DFT results

K2Cd2STe2 [C2/m], Se substituting for S, 1 in 4 by PET-MAD-S 1.6 (machine-learned potential) => substitution energy 0.21 eV
V5S8 [C2/m], point defect Zn_S (site 2 of 3), 1/16 substitution by GGA-PBEsol => substitution energy 1.91 eV
2H-BaNiO3, point defect Eu_Ba, 1/6 substitution by GGA-PBEsol => substitution energy -0.20 eV
Cd3AsI3 [Pm], point defect Zn_Cd (site 3 of 3), 1/12 substitution by GGA-PBEsol => substitution energy -0.09 eV
Ga7Te10 [R32], point defect C_Ga (site 1 of 3), 1/14 substitution by PET-OMat-S+D3(BJ) (machine-learned potential) => substitution energy 3.90 eV
PdAu7 [Fm-3m], point defect Pt_Pd, 1/4 substitution by HSE => substitution energy 0.47 eV
In8As7Sb [R3], N substituting for As (site 2 of 3), 1 in 14 by GGA-PBEsol => substitution energy 1.20 eV
211 MAX phase Nb2AlC, point defect Se_C, 1/8 substitution by r²SCAN => substitution energy 3.78 eV
ZnInAlTe4 [I-4], point defect Tl_In, 1/8 substitution by GGA-PBEsol => substitution energy 0.68 eV
PtIn2 [Fm-3m], point defect Mg_In, 1/16 substitution by GGA-PBEsol => substitution energy -0.34 eV
Hf2PdSb3 [P-4m2], Au substituting for Pd, 1 in 4 by r2SCAN+SOC (remark: doubtful: it includes the strain energy of another functional's geometry) => substitution energy 0.32 eV
In2GeSTe2 [I4mm], point defect Br_S, 1/5 substitution by DFT-LDA (remark: doubtful: it includes the strain energy of another functional's geometry) => substitution energy -0.37 eV
Rh2Al5 [P6_3/mmc], point defect Sn_Al (next to 8 Al and 4 Rh), 1/20 substitution by BLYP (remark: doubtful: it includes the strain energy of another functional's geometry) => substitution energy 1.95 eV
ordered Sn0.375Ge0.625 [Cm], point defect Al_Sn (site 3 of 3), 1/12 substitution by DFT-LDA => substitution energy -0.01 eV
Rb6HgS4 [P6_3mc], point defect P_S (8-fold site), 1/16 substitution by GGA-PBEsol => substitution energy 2.84 eV
TaZn2 [P63/mmc], Hg substituting for Zn (6-fold site), 1 in 24 by r2SCAN+SOC (remark: doubtful: it includes the strain energy of another functional's geometry) => substitution energy 0.96 eV
Nb5Al [C2/m], point defect Cd_Al, 1/4 substitution by HSE => substitution energy 1.36 eV
MnFePt4Ga2 [P4/mmm], Al substituting for Fe, 1 in 4 by GGA-PBEsol => substitution energy -1.66 eV
LaPtGeSi [P2_1/m], point defect Al_Ge, 1/8 substitution by GGA-PBEsol => substitution energy 0.34 eV
TlBC4N4 [C2/c], Si substituting for C, 1 in 16 by r²SCAN => substitution energy 1.92 eV
hexagonal GeSb4Te7 [P-3m1], point defect Al_Sb (site 2 of 2), 1/16 substitution by HSE (remark: doubtful: it includes the strain energy of another functional's geometry) => substitution energy -0.77 eV
pyrite-type PdSe2, point defect O_Se, 1/16 substitution by r²SCAN => substitution energy 0.06 eV
BaSe3 [Cmcm], point defect P_Se (5-fold site), 1/24 substitution by r2SCAN+D3(BJ)-ATM (remark: doubtful: it includes the strain energy of another functional's geometry) => substitution energy 1.67 eV
β-CaB4O7, point defect Mg_Ca, 1/4 substitution by r2SCAN+D3(BJ)-ATM => substitution energy 2.48 eV